Computed values

According to PBEsol ΔSCF on r2SCAN+rVV10 geometries, a Hf atom (bonded to 4 O, and to 2 O of the surface) of intact adsorbed Hf(OtBu)4 on hydroxylated monoclinic HfO2(-111) surface (2.3 terminal OH/nm², 2.3 bridging OH/nm²) (0.57 nm⁻² coverage) (remark: its lab check passed, but had no case like this; its calibration, in a metal, may not carry over; less sure for a transition metal in a compound) has a Hf 4f7/2 binding energy (referenced to the vacuum level of the adsorbate-free surface, calibrated to one measured line) of 21.00 eV.